| Formula | Symmetry | Functional | Result |
|---|---|---|---|
| Ni2MgO4 | P2/m, No. 10 | r²SCAN+U | bulk modulus K 152 GPa |
| nitrogen(III) fluoride (NF3) | Fd-3, No. 203 | rev-vdW-DF2 | V/N 18.4 A^3/atom |
| AuAgNa2S2 | C2/m, No. 12 | r²SCANh | heat of formation -0.75 eV atom⁻¹ |
| copper antimony ditelluride (CuSbTe2) | P3m1, No. 156 | r²SCAN+rVV10 | bulk modulus K 57 GPa |